Calculated properties

Within DFT-r2SCAN, Mg2Hg2ZnTe5 (space group I-4m2, No. 119) is found to have an electron band mass of 0.10 m_e.
Within DFT-HSE06, silver antimony sulfide (space group Pnma, No. 62) (ε_biax = +1% in the (010) plane, all other strains zero) is found to have an electron band mass of 0.37 m_e.
Within N12, LiCa2AgCl6 (space group R3) (at 1.5 GPa) is found to have an electron band mass of 0.57 m_e.
Within SG4, LuIn3C3 (space group P63/mmc, No. 194) (remark: doubtful: the gap is so narrow that the bands may be inverted) is found to have an electron band mass of 0.06 m_e.
Within DFT-r2SCAN, Pb3SeO6 (space group R-3) is found to have an electron band mass of 0.52 m_e.
Within DFT-PBEsol, cubic calcium metasilicate perovskite (-0.75% biaxial strain parallel to (001)) is found to have an electron band mass of 0.40 m_e.
Within DFT-r2SCAN, IrSbP (space group P21/c, No. 14) (+1.6% biaxial strain parallel to (001)) is found to have an electron band mass of 0.45 m_e.
Within DFT-PBEsol, CuAl3P2Se2 (space group P-4m2, No. 115) is found to have an electron band mass of 0.40 m_e.
strontium metaniobate (space group P-31m, No. 162) (ε_biax = -2.4% in the (0001) plane, all other strains zero) was studied in mBJ (remark: doubtful), where its electron band mass equals 1.91 m_e.
Within rVV10, CH8N4O4Te (space group P-1, No. 2) (ε_biax = +2% in the (100) plane, all other strains zero) is found to have an electron band mass of 1.04 m_e.
C10H4P2S2 (space group P21/c, No. 14) was studied in r2SCAN+D3(BJ), where its electron band mass equals 1.12 m_e.
LiAg2TlSe2 (space group P-3m1, No. 164) was studied in DFT-r2SCAN, where its electron band mass equals 0.07 m_e.
Within r2SCAN+D3(BJ), Ge3H10Cl2N2O4 (space group P-1) is found to have an electron band mass of 1.10 m_e.
Within HSE06+D3, hexagonal mercuric oxide (ε_biax = +1.5% in the (10-10) plane, all other strains zero) is found to have an electron band mass of 1.14 m_e.
WTeO6 (space group P3, No. 143) was studied in DFT (LDA), where its electron band mass equals 0.68 m_e.
Li2ZnBr2I2 (space group P1) (+2% uniaxial strain along [010]) was studied in GLLB-SC, where its electron band mass equals 0.50 m_e.
LiIn5S4Se4 (space group P-42m, No. 111) (+2% strain along [110], no Poisson relaxation) was studied in DFT-PBEsol, where its electron band mass equals 0.15 m_e.
barium hexafluorostannate (space group Fm-3m, No. 225) (ε_biax = +1.6% in the (111) plane, all other strains zero) was studied in DFT-r2SCAN, where its electron band mass equals 0.75 m_e.
ZnHg2S2Se (space group C2, No. 5) was studied in rev-vdW-DF2, where its electron band mass equals 0.66 m_e.
Within DFT-r2SCAN, YIn5AlN7 (space group R3m, No. 160) is found to have an electron band mass of 0.14 m_e.
KGaBr6 (space group P1, No. 1) was studied in EV93 (remark: doubtful), where its electron band mass equals 2.41 m_e.
Within r2SCAN+D3(BJ), ordered InSe0.5S0.5 (space group P-6m2, No. 187) (-1% biaxial strain parallel to (0001)) is found to have an electron band mass of 0.16 m_e.
Within DFT-PBEsol, double perovskite strontium yttrium tantalate is found to have an electron band mass of 0.74 m_e.
C4H9N5 (space group C2/c, No. 15) (-0.5% biaxial strain parallel to (001)) was studied in rVV10, where its electron band mass equals 4.04 m_e.
Within rSCAN, ordered AlP0.25As0.75 (space group Amm2, No. 38) (in the Ga4PAs3 lattice) is found to have an electron band mass of 0.31 m_e.
Within DFT-PBEsol, BaPbHf2O6 (space group Pmm2) is found to have an electron band mass of 0.95 m_e.
Within DFT (LDA), ordered Ge1.5Si1.5N4 (space group R3, No. 146) (+3% strain along [0001], no Poisson relaxation) is found to have an electron band mass of 0.37 m_e.
Cs3RhClF5 (space group Cm, No. 8) (in the Rb3RhClF5 lattice) was studied in DFT-r2SCAN (remark: doubtful), where its electron band mass equals 3.44 m_e.
Within DFT-PBEsol, CaAg2GeS3Se (space group P21, No. 4) (in the SrAg2GeS3Se lattice) (remark: doubtful: the gap is so narrow that the bands may be inverted) is found to have an electron band mass of 0.44 m_e.
ordered Ga0.5Al0.5P (space group P3m1, No. 156) was studied in DFT-r2SCAN, where its electron band mass equals 0.33 m_e.
GaAl4AsSb4 (space group Imm2, No. 44) was studied in TASK (remark: doubtful), where its electron band mass equals 0.19 m_e.
Cu2CaSiS3Se (space group Cm, No. 8) was studied in DFT-PBEsol, where its electron band mass equals 0.28 m_e.